Simulation summary

r²SCAN+rVV10 predicts that the etch step H2O2(g) → H2O (near the surface, with no covalent bond to it) + O (on the site's own Si and its neighbour Si), with the surface's Si-Si (the named bond) parted (the first reaction of H2O2 near the Si-Si chain bond of (*Si)(*SiH)2SiF) on (110)-oriented silicon in which every top surface atom carries one H atom (periodic slab with a lateral area of 1.25 nm²) has a scissile O–O bond length in the transition-state geometry of 1.75 Å and a lower bound for the imaginary wavenumber at the transition state of 489 cm^-1.